{"compound": "C32H28CaO14PbS4", "space_group": "C2/m, monoclinic", "method": "r²SCAN+rVV10", "m*h (7° off [10−1]) [mₑ]": 9.2, "m*h (14° off [101]) [mₑ]": 38}
{"compound": "K2CaMgAs2", "space_group": "P-4m2", "method": "r²SCAN+rVV10", "hole effective mass in the ab plane [mₑ]": 1.9, "hole mass parallel to the c-axis [mₑ]": 20}
{"compound": "C8H16CuN2O5", "space_group": "Pmmn, orthorhombic", "method": "r²SCAN+rVV10", "a-axis hole effective mass [mₑ]": 1.9, "hole effective mass along [010] [mₑ]": 11, "hole mass parallel to the c-axis [mₑ]": 20}
{"compound": "sarcopside-type cobalt phosphate", "space_group": "P2_1/c, monoclinic", "method": "r²SCAN+U", "hole effective mass at 14° from the normal to the ab plane [mₑ]": 5.2, "hole effective mass along [010] [mₑ]": 9.4, "hole band mass in a direction inclined at 14° to [100] [mₑ]": 12}
{"compound": "AgBiSeF2", "space_group": "Cmcm", "method": "r2SCAN", "a-axis hole effective mass [mₑ]": 0.30, "hole mass parallel to the c-axis [mₑ]": 1.3, "hole effective mass along [010] [mₑ]": 1.5}
{"compound": "Ra2MnPaO6", "space_group": "I4/mmm, tetragonal", "method": "r²SCAN+U", "hole effective mass in the ab plane [mₑ]": 4.1, "hole mass parallel to the c-axis [mₑ]": 0.52}
{"compound": "LiRa3IrO6", "space_group": "C2/c", "method": "r2SCAN", "m*h (17° off [101]) [mₑ]": 11, "m*h (2° off [10−1]) [mₑ]": 24, "hole effective mass along [010] [mₑ]": 27}
{"compound": "RbBBr4", "space_group": "Pmn2_1, orthorhombic", "method": "r²SCAN+rVV10", "hole effective mass along [010] [mₑ]": 1.9, "a-axis hole effective mass [mₑ]": 3.6, "hole mass parallel to the c-axis [mₑ]": 11}
{"compound": "Tl3AgCr4O14", "space_group": "C2/c", "method": "r2SCAN", "hole effective mass at 14 degrees from the direction perpendicular to the bc plane [mₑ]": 11, "hole effective mass along [010] [mₑ]": 12, "hole effective mass mh* at 14° from [001] [mₑ]": 33}
{"compound": "BaVS3", "space_group": "Pnma", "method": "r2SCAN", "a-axis hole effective mass [mₑ]": 2.5, "hole effective mass along [010] [mₑ]": 4.4, "hole mass parallel to the c-axis [mₑ]": 22}
{"compound": "PbHgTc2O8", "space_group": "R-3m", "method": "r2SCAN", "hole effective mass in the ab plane [mₑ]": 4.4, "hole mass parallel to the c-axis [mₑ]": 1.5}
{"compound": "Mn2O(PO4)", "space_group": "Pnma, orthorhombic", "method": "r²SCAN+U", "a-axis hole effective mass [mₑ]": 1.5, "hole effective mass along [010] [mₑ]": 2.3, "hole mass parallel to the c-axis [mₑ]": 7.0}
{"compound": "Ca2SbAt", "space_group": "R-3m, rhombohedral", "method": "r²SCAN+rVV10", "hole effective mass in the ab plane [mₑ]": 0.97, "hole mass parallel to the c-axis [mₑ]": 1.9}
{"compound": "Rb2PaPu2S6", "space_group": "C2/m, monoclinic", "method": "r²SCAN+rVV10", "a-axis hole effective mass [mₑ]": 8.8}
{"compound": "lithium niobate", "space_group": "C2/m, monoclinic", "method": "r2SCAN", "hole effective mass mh* at 17° from [001] [mₑ]": 0.96, "hole effective mass at 17 degrees from the direction perpendicular to the bc plane [mₑ]": 2.2, "hole effective mass along [010] [mₑ]": 11}
{"compound": "Ho2O3", "space_group": "P-3m1", "method": "r2SCAN", "hole effective mass in the ab plane [mₑ]": 1.7, "hole mass parallel to the c-axis [mₑ]": 0.69}
{"compound": "FrHgPuSe3", "space_group": "Cmcm", "method": "r²SCAN+rVV10", "hole mass parallel to the c-axis [mₑ]": 0.54, "a-axis hole effective mass [mₑ]": 2.2, "hole effective mass along [010] [mₑ]": 11}
{"compound": "MgFeCr4O8", "space_group": "Cm, monoclinic", "method": "r²SCAN+U", "hole effective mass mh* at 13° from [001] [mₑ]": 8.2, "hole effective mass along [010] [mₑ]": 8.4, "hole effective mass at 13 degrees from the direction perpendicular to the bc plane [mₑ]": 47}
{"compound": "K2LaNb6Cl18", "space_group": "R-3, rhombohedral", "method": "r2SCAN", "hole effective mass in the ab plane [mₑ]": 19}
{"compound": "CaMg2Se3", "space_group": "Immm, orthorhombic", "method": "r2SCAN", "hole effective mass along [010] [mₑ]": 0.52, "a-axis hole effective mass [mₑ]": 0.98, "hole mass parallel to the c-axis [mₑ]": 1.0}
{"compound": "beta-Co2As2O7", "space_group": "C2/m", "method": "r²SCAN+U", "hole effective mass at 2° from the normal to the ab plane [mₑ]": 6.4, "hole band mass in a direction inclined at 2° to [100] [mₑ]": 17, "hole effective mass along [010] [mₑ]": 18}
{"compound": "Ca4CdO5", "space_group": "I4/m", "method": "r2SCAN", "hole effective mass in the ab plane [mₑ]": 18, "hole mass parallel to the c-axis [mₑ]": 0.72}
{"compound": "Hg2ReO5", "space_group": "P-1, triclinic", "method": "r²SCAN+rVV10", "effective mass of holes at 14° to the b-axis [mₑ]": 1.3, "hole band mass in a direction inclined at 15° to [100] [mₑ]": 5.1, "hole effective mass at 19° from the normal to the ab plane [mₑ]": 6.3}
{"compound": "KMgP", "space_group": "P4/nmm, tetragonal", "method": "r2SCAN", "hole effective mass in the ab plane [mₑ]": 0.66, "hole mass parallel to the c-axis [mₑ]": 13}
{"compound": "LaMnO4", "space_group": "P21/c", "method": "r²SCAN+U", "a-axis hole effective mass [mₑ]": 0.89, "effective mass of holes along c* [mₑ]": 2.8, "hole effective mass along [010] [mₑ]": 4.2}
{"compound": "C8H7BrN2", "space_group": "P2_1/c, monoclinic", "method": "r²SCAN+rVV10", "hole effective mass along [010] [mₑ]": 11, "hole band mass in a direction inclined at 35° to [100] [mₑ]": 20, "m*h (16° off [101]) [mₑ]": 32}
{"compound": "macedonite (lead titanate)", "method": "r2SCAN", "hole effective mass in the ab plane [mₑ]": 0.46, "hole mass parallel to the c-axis [mₑ]": 1.1}
{"compound": "Cs3AuSi4", "space_group": "Pmmn, orthorhombic", "method": "r2SCAN", "hole mass parallel to the c-axis [mₑ]": 0.21, "a-axis hole effective mass [mₑ]": 1.5, "hole effective mass along [010] [mₑ]": 26}
{"compound": "CsKCrO4", "space_group": "P2_1/m, monoclinic", "method": "r2SCAN", "hole effective mass along [010] [mₑ]": 4.6, "a-axis hole effective mass [mₑ]": 5.1}
{"compound": "CaBiCuSe3", "space_group": "P2_1/m, monoclinic", "method": "r²SCAN+rVV10", "hole effective mass along [010] [mₑ]": 0.40}
{"compound": "C10H8O4", "space_group": "C2/c, monoclinic", "method": "r²SCAN+rVV10", "effective mass of holes in the [10−1] direction [mₑ]": 2.0, "hole effective mass along [010] [mₑ]": 9.8, "m*h (14° off [101]) [mₑ]": 13}
{"compound": "Cs2MgCrS4", "space_group": "Fddd, orthorhombic", "method": "r²SCAN+rVV10", "hole effective mass along [010] [mₑ]": 12, "a-axis hole effective mass [mₑ]": 16, "hole mass parallel to the c-axis [mₑ]": 22}